{"compound": "TlCu3S2", "space_group": "C2/m", "method": "HSE06 hybrid DFT", "calculated electronic band gap [eV]": 1.2}